| formula | symmetry | case | functional | result |
|---|---|---|---|---|
| CsI | Fm-3m | +3% biaxial strain in the (001) plane, other dimensions held | GGA-PBE | lowest zone-centre optic mode frequency (negative when imaginary) 41.21 cm-1 |
| GeO4Zr | P-4m2, no. 115 | - | MACE-MPA-0 (machine-learned potential) | lowest zone-centre optic mode frequency (negative when imaginary) -69.07 cm-1 |
| PbSSnTe | Pmm2, no. 25 | - | SevenNet-l3i5 (machine-learned potential) | lowest zone-centre optic mode frequency (negative when imaginary) -40.23 cm-1 |
| CuAu-ordered InGaP2 | P-4m2 | - | PET-OMAD-S+D3(BJ) (machine-learned potential) | lowest zone-centre optic mode frequency (negative when imaginary) 67.16 cm-1 |
| AgAl | Fd-3m, no. 227 | - | GGA-PBEsol | lowest zone-centre optic mode frequency (negative when imaginary) 110.2 cm-1 |
| AsFeNi2O6 | R3, no. 146 | - | MACE-MPA-0 (machine-learned potential) | lowest zone-centre optic mode frequency (negative when imaginary) 162.4 cm-1 |
| hcp Cu | P63/mmc | - | GGA-PBE | lowest zone-centre optic mode frequency (negative when imaginary) 98.56 cm-1 |
| alpha-tungstia | P4/nmm, no. 129 | - | PET-OMAD-S (machine-learned potential) | lowest zone-centre optic mode frequency (negative when imaginary) -97.80 cm-1 |
| S | P3221 | +0.75% biaxial strain in the (0001) plane | PBEsol+D3 | lowest zone-centre optic mode frequency (negative when imaginary) 27.18 cm-1 |
| InAlBN3 | P3m1 | - | r²SCAN | lowest zone-centre optic mode frequency (negative when imaginary) 102.2 cm-1; orientationally averaged electronic relative permittivity ε_r,∞ 5.655 |
| Al4As2NP | P-42m, no. 111 | - | PET-OMat-S (machine-learned potential) | lowest zone-centre optic mode frequency (negative when imaginary) 107.5 cm-1 |
| Cu3AuCl4 | I4/mmm | - | GFN1-xTB (tight binding) | lowest zone-centre optic mode frequency (negative when imaginary) 21.65 cm-1 |